Calculated properties

formula & symmetry & case & method & remark & result \\
\hline
HfTa₂Pt₂S₁₀ & C2/m, #12 & +1.5% isotropic strain within the (100) plane & TM & - & electronic DOS in a window of about ±0.4 eV centered on the Fermi energy 0.317 states/eV per atom \\
BaAg2HfS4 & I222 & - & HSE06 hybrid DFT & - & calculated band gap E_g 1.72 eV \\
tetragonal rutile SnO₂ & - & -1% isotropic strain within the (100) plane & TM & - & E_strained − E_unstrained 2.055 meV/atom; direction-averaged in-plane stress σ_ip (positive for tension) -2.409 GPa \\
AuAlS₂ & C2, #5 & - & DFT-LDA & doubtful: it includes the strain energy of another functional's geometry & formation energy from the elements -0.71 eV per atom \\
Rh5Ni & P4/mmm & at 4 GPa & r2SCAN meta-GGA & - & lowest ω_opt(Γ) (< 0 if imaginary) 101.3 cm-1 \\
NiIr₇ & Fm-3m, #225 & - & HSE06 hybrid DFT & - & mean atomic volume 13.8 Å3/atom \\
SrCO₃ & R3m, #160 & - & r2SCAN meta-GGA & - & directionally averaged hole effective mass (harmonic mean) 1.874 m0 \\
Ni3Si & Pm-3m & +1% uniaxial strain along [110] & PET-OMAD-S (machine-learned potential) & - & E_strained − E_unstrained 0.935 meV/atom; axial stress under uniaxial loading (tensile positive) 2.821 GPa \\
Li₂InI₃ & P-4m2, #115 & at 4 GPa & DFT (PBEsol) & - & mean atomic volume 28.0 Å3/atom \\
VWPt2 & Cmmm & - & HSE06 hybrid DFT & without LO-TO splitting & highest Γ-point phonon frequency 239 cm-1 \\
Na2NbO3F & I4mm & - & SevenNet-0 (machine-learned potential) & - & lowest ω_opt(Γ) (< 0 if imaginary) -54.04 cm-1 \\
Mg₂CdZn₂Se₅ & I-4m2, #119 & - & DFT-LDA & - & mean atomic volume 24.5 Å3/atom \\
TiP & P-6m2, #187 & - & HSE06 hybrid DFT & - & calculated band gap E_g 0.00 eV \\
CdHg₂SeTe₂ & I-4m2, #119 & - & DFT (PBEsol) & - & C44 18.84 GPa; Poisson's ratio (Voigt–Reuss–Hill average) 0.361; longitudinal wave velocity of the polycrystalline aggregate 2.944 km/s; polycrystalline transverse sound velocity 1.372 km/s; Debye characteristic temperature from elastic data 144.0 K \\
Al₂CO & P-4m2, #115 & -2% isotropic strain within the (001) plane & DFT-LDA & - & mean atomic volume 10.8 Å3/atom \\
alpha-GeTe & - & +0.5% strain applied along the [1-100] axis & WC & - & E_strained − E_unstrained 0.155 meV/atom; axial stress under uniaxial loading (tensile positive) 0.380 GPa \\
MnAlF₅ & Immm, #71 & - & r2SCAN meta-GGA & - & calculated band gap E_g 3.75 eV \\
NbVAu₈ & Cmmm, #65 & - & HSE06 hybrid DFT & - & formation energy from the elements -0.10 eV per atom \\
KNaNb₂O₆ & Pm, #6 & - & r2SCAN meta-GGA & - & d_min(Na–first shell) 2.487 Å; distance from sodium to the furthest atom in its first coordination sphere 3.185 Å \\
Pb₄Se₂STe & Cmmm, #65 & - & r2SCAN meta-GGA & doubtful & average electron effective mass 0.15 m0 \\
ScInSb₂Se₆ & R3m, #160 & - & BEEF-vdW & - & calculated smallest direct gap 0.803 eV \\
SrMgGaGe₂ & I-4m2, #119 & - & r2SCAN meta-GGA & - & C33 75.70 GPa; C44 15.02 GPa; direction-averaged Drude plasma frequency 4.552 eV; in-plane Drude plasma frequency 3.192 eV; Drude ħω_p (c-axis component) 6.464 eV; directionally averaged resistivity–mean free path product 19.00 10⁻¹⁶ Ω m² \\
LaIn₂ & Fd-3m, #227 & - & optB88-vdW & - & formation energy from the elements -0.46 eV per atom \\
SiGe & Imm2 & - & PET-OMAD-S (machine-learned potential) & - & formation energy from the elements 0.01 eV per atom \\